Simulation summary

Within PBEsol+D3(BJ), substitutional bismuth on the zinc site in ZnCdMg2O4 (Pmm2, orthorhombic) (1 in 4) (remark: doubtful: it includes the strain energy of another functional's geometry) is found to have a substitutional energy of 3.09 eV.
Sb substituting for Ge (site 2 of 3) in Si5C2Ge3 (Cm) (1 in 9) was studied in r2SCAN+SOC (remark: doubtful: it includes the strain energy of another functional's geometry), where its substitutional energy equals 1.38 eV.
Substitutional germanium on the aluminum site (site 1 of 2) in Al4GaP5 (Cm, monoclinic) (1 in 12) was studied in PBE, where its substitutional energy equals 2.06 eV.
Within LDA, substitutional arsenic on the sulfur site (next to 3 Sn) in SnTiS2Te2 (P3m1, trigonal) (1 in 8) (remark: doubtful: it includes the strain energy of another functional's geometry) is found to have a substitutional energy of 1.03 eV.
Within PBE+D3(BJ), substitutional bismuth on the mercury site in HgCuBa2S4 (P4/mmm, tetragonal) (1 in 4) (remark: doubtful: it includes the strain energy of another functional's geometry) is found to have a substitutional energy of 0.74 eV.
Within r2SCAN, substitutional zinc on the gold site in A15 AuTi3 (1 in 8) is found to have a substitutional energy of 1.05 eV.
Substitutional sulfur on the bromine site in a sheet of Y2C2IBr (1 in 4) was studied in PET-MAD-S 1.6 (machine-learned potential), where its substitutional energy equals 0.56 eV.
Substitutional arsenic on the selenium site in Sn2S3Se (Imm2, orthorhombic) (1 in 4) was studied in TPSS (remark: doubtful: it includes the strain energy of another functional's geometry), where its substitutional energy equals 1.59 eV.
Substitutional silver on the zinc site in GaZnYO4 (R3m, rhombohedral) (1 in 4) was studied in MACE-MPA-0 (machine-learned potential), where its substitutional energy equals 3.02 eV.
Within PBEsol, substitutional indium on the tin site in Sn2Ag (Fm-3m, cubic) (1 in 16) is found to have a substitutional energy of -0.06 eV.
Substitutional zirconium on the niobium site in NbSiAs (P4/nmm, tetragonal) (1 in 8) was studied in r2SCAN+rVV10 (remark: doubtful: it includes the strain energy of another functional's geometry), where its substitutional energy equals -0.49 eV.
Substitutional arsenic on the germanium site (site 4 of 4) in Ge4Si (C2/m, monoclinic) (1 in 24) was studied in PW91 (remark: doubtful: it includes the strain energy of another functional's geometry), where its substitutional energy equals 0.43 eV.
Si substituting for Ga (next to 4 Li, 1 Pd and 3 Pt) in Li4PtPdGa2 (R3m) (1 in 8) was studied in PBE, where its substitutional energy equals -0.15 eV.
Substitutional chlorine on the oxygen site (next to 5 Mg and 1 Zn) in ZnMg4O5 (C2/m, monoclinic) (1 in 15) was studied in PBEsol (remark: doubtful), where its substitutional energy equals 6.06 eV.
Substitutional indium on the magnesium site in orthorhombic magnesium germanium nitride (Pna2_1, orthorhombic) (1 in 8) was studied in LDA, where its substitutional energy equals 3.82 eV.
Al substituting for Si (site 4 of 4) in Zr3Si5C8 (P-4) (1 in 10) was studied in PBEsol (remark: doubtful: it includes the strain energy of another functional's geometry), where its substitutional energy equals 0.16 eV.
Substitutional oxygen on the nitrogen site in InCa2N (P2_1/m, monoclinic) (1 in 8) was studied in MACE-MPA-0 (machine-learned potential), where its substitutional energy equals -4.20 eV.
Substitutional arsenic on the germanium site in Si3C2Ge (P3m1, trigonal) (1 in 4) was studied in r2SCAN (remark: doubtful: it includes the strain energy of another functional's geometry), where its substitutional energy equals 1.18 eV.
Te substituting for I in KIF4 (Fmmm) (1 in 4) was studied in PET-OMat-S+D3(BJ) (machine-learned potential), where its substitutional energy equals -0.74 eV.
Substitutional phosphorus on the carbon site in B1 vanadium monocarbide (1 in 16) was studied in PW91 (remark: doubtful: it includes the strain energy of another functional's geometry), where its substitutional energy equals 1.20 eV.
Substitutional indium on the zinc site in sphalerite zinc telluride (1 in 16) was studied in PBE+D3 (remark: doubtful: it includes the strain energy of another functional's geometry), where its substitutional energy equals 1.14 eV.
Substitutional gold on the mercury site in HgPt3 (Pm-3m, cubic) (1 in 8) was studied in MACE-MPA-0 (machine-learned potential), where its substitutional energy equals 0.03 eV.
Sb substituting for Ti in TiPtSe4 (P-3m1) (1 in 4) was studied in PET-MAD-S 1.6 (machine-learned potential) (remark: doubtful: it includes the strain energy of another functional's geometry), where its substitutional energy equals 3.33 eV.
Within PBEsol, Ge substituting for In in ScZnInO4 (R3m) (1 in 4) (remark: doubtful) is found to have a substitutional energy of 1.52 eV.